Simulation summary

According to r²SCAN+rVV10, the etch step (*Ge)(*GeCl)(*Si)SiCl + Cl2(g) → (*GeCl)(*Si)SiCl2 + *GeCl (Cl2 breaking the Si-Ge back bond) on 2×1-reconstructed Si0.5Ge0.5(100) surface, one Cl per dimer atom (1.22 nm² cell) (remark: one random arrangement of the alloy) has a zero-point energy change upon adsorption prior to reaction of 0.01 eV and a ΔE_ZPE for the reaction, from isolated reactants to product of 0.04 eV. According to r²SCAN+rVV10, the reaction O-SiH2(NEt2)* + NH2 → O-SiH(NEt2)* + NH3 (hydrogen abstraction by a radical; following O-H* + SiH2(NEt2)2 → O-SiH2(NEt2)* + HNEt2; the grafted Si is bonded to one O of the surface) on low-cristobalite SiO2(101) carrying 4.9 single (Q³) SiOH groups per 100 Å² (1.63 nm² cell) (remark: no other adsorption site was searched) has a ZPE(adsorbed pre-reaction complex) − ZPE(separated reactants) of 0.09 eV. According to r²SCAN+rVV10, the etch step *Ga + *OH + HI(g) → *Ga-I + H2O(g) (HI turning OH into H2O, with its I going to Ga) on amorphous InGaZnO4 (6.9 OH/nm²) (1.16 nm² cell) (remark: one patch of a glass that a learned potential made; the surface is metastable, as it has a lower form) has a zero-point energy change upon adsorption prior to reaction of 0.05 eV and a ZPE(separated products) − ZPE(separated reactants) of 0.07 eV. According to r²SCAN+rVV10, the ligand transfer F* + Zn(C2H5)2 → C2H5* + ZnF(C2H5), which hands C2H5 to a top Zn atom (originally bonded to 4 F and 1 O) on fluorinated hexagonal wurtzite (P6_3mc) ZnO(10-10) with 11.9 F/nm² (1.34 nm² cell) (remark: its electronic state is in doubt; the surface is metastable, as it has a lower form) has a zero-point energy change upon adsorption prior to reaction of -0.01 eV. According to r²SCAN+rVV10, the reaction SiMe3(NMe2) → SiMe3* + NMe2* (dissociative adsorption) on clean (100) surface of MgO (1.41 nm² cell) has a ZPE shift of the initial-state adsorption energy (before reaction) of -0.01 eV and a change in zero-point energy from the separated reactants to the product of -0.03 eV. At the r²SCAN+rVV10 level, the reaction SiH3CH3(g) → SiH2CH3* + H* (dissociative adsorption; SiH2CH3 goes to the Sn atom and H to the Si atom) at the two atoms of one dimer (bare Si and bare Sn) on clean Si(001)-(2×1) (2.36 nm² cell) shows a ZPE shift of the initial-state adsorption energy (before reaction) of 0.03 eV. According to r²SCAN+rVV10, the reaction SiH3Cl(g) → SiH2Cl* + H* (dissociative adsorption) at two neighbouring atoms of a step's edge (bare Si and bare Si) on otherwise H-covered Si(001)-(2×1) with SB steps (nonrebonded) (4.73 nm² cell) has a ZPE shift of the initial-state adsorption energy (before reaction) of 0.02 eV and a change in zero-point energy from the separated reactants to the product of 0.04 eV. According to r²SCAN+rVV10, the reaction GeH4(g) → GeH3* + H* (dissociative adsorption; GeH3 goes to the Ge atom and H to the Si atom) at the two atoms of one dimer (bare Si and bare Ge) on Si0.75Ge0.25 (001) 2x1, clean, fully strained to Si, in-plane strain −1.0% (2.36 nm² cell) (remark: one random arrangement of the alloy) has a ZPE shift of the initial-state adsorption energy (before reaction) of 0.03 eV. According to r²SCAN+rVV10, the reaction GaCl3(g) → GaCl2* + Cl* (dissociative adsorption; GaCl2 goes to the N atom and Cl to the Ga atom) at two bonded surface atoms (bare Ga and bare N) on clean (10-10) surface of GaN (1.32 nm² cell) has a ZPE shift of the initial-state adsorption energy (before reaction) of 0.04 eV. At the r²SCAN+rVV10 level, the reaction SiCl3CH3(g) → SiCl2CH3* + Cl* (dissociative adsorption) at two neighbouring top atoms (bare Si and bare Si) on otherwise hydrogen-covered 4H-SiC(0001) (0.98 nm² cell) (remark: a structure isn't fully relaxed; its electronic state is in doubt) shows a ZPE shift of the initial-state adsorption energy (before reaction) of 0.01 eV. At the r²SCAN+rVV10 level, the reaction OH* + MeSO3H → O3SMe* + H2O (surface group's replacement) on β-Ga2O3(010), hydroxylated, terminal OH 5.8 nm⁻², bridging OH 5.8 nm⁻² (1.37 nm² cell) shows a ZPE shift of the initial-state adsorption energy (before reaction) of 0.03 eV and a ZPE contribution to the overall reaction energy, with reactants and products both at infinite separation of -0.06 eV. At the r²SCAN+rVV10 level, the reaction O-H* + InCl3 → O-InCl2* + HCl (first ligand exchange) on hydroxylated rutile SnO2(110), with 4.7 terminal OH and 4.7 bridging OH per nm² (1.29 nm² cell) (remark: sensitive to the slab's thickness) shows a ZPE shift of the initial-state adsorption energy (before reaction) of 0.01 eV. At the r²SCAN+rVV10 level, the reaction Hf-N-H* + SiH2Cl2 → Hf-N-SiH2Cl* + HCl (next cycle's ligand exchange; following N-H* + HfCl4 → N-HfCl3* + HCl and then N-HfCl3* + NH3 → N-HfCl2(NH2)* + HCl and then N-HfCl2(NH2)* + NH3 → N-HfCl(NH2)2* + HCl and then N-HfCl(NH2)2* + NH3 → N-Hf(NH2)3* + HCl; the grafted Hf is bonded to one N and two NH2 of the surface) on β-Si3N4(0001) with 6.0 NH2 and 6.0 NH per nm² (1.50 nm² cell) shows a ZPE shift of the initial-state adsorption energy (before reaction) of 0.07 eV. At the r²SCAN+rVV10 level, the etch step HBr(g) → Br (on 3 W) + H (on 1 O) (HBr splitting its H-Br bond, starting over W and O) on W(110), with half a layer of O in threefold hollows (2×1) (1.13 nm² cell) shows a zero-point energy change upon adsorption prior to reaction of 0.03 eV and a ΔE_ZPE for the reaction, from isolated reactants to product of 0.15 eV. At the r²SCAN+rVV10 level, the etch step (*Ge)2GeBr2 + HF(g) → (*Ge)GeBr2F + *GeH (HF breaking the Ge-Ge back bond; once the site has reacted with 1 Br2) on bromine-passivated Ge(100)-2×1 surface with one bromine atom on each dimer atom (1.28 nm² cell) (remark: includes the strain of a crowded layer) shows a zero-point energy term in the adsorption energy of the pre-reaction complex of 0.05 eV. According to r²SCAN+rVV10, the etch step *HfBr + HBr(g) → *HfBr-Br + H (on 1 O) (HBr splitting its H-Br bond; once the site has reacted with 1 HBr) on bare monoclinic HfO2(-111) (1.31 nm² cell) has a zero-point energy change upon adsorption prior to reaction of 0.03 eV.